{"formula": "CrPt6Au", "sg": "No. 123", "case": "Ni_Au defect, 1/4 substitution", "xc": "r²SCAN", "N(E) within ~0.4 eV of EF [states/eV per atom]": 1.038, "degree of spin polarisation around EF [%]": 23.97, "M_tot per cell [Bohr magnetons]": 12.58, "highest spin magnetic moment among all atomic sites [Bohr magnetons]": 2.964}
{"formula": "tetragonal SrWO4", "case": "Pt_W defect, 25% Pt substitution", "xc": "HSE06", "theoretical largest Eg near the Fermi energy [eV]": 1.900, "theoretical gap between the highest occupied and lowest unoccupied levels [eV]": 1.900, "M_tot per cell [Bohr magnetons]": 2, "highest spin magnetic moment among all atomic sites [Bohr magnetons]": 0.514}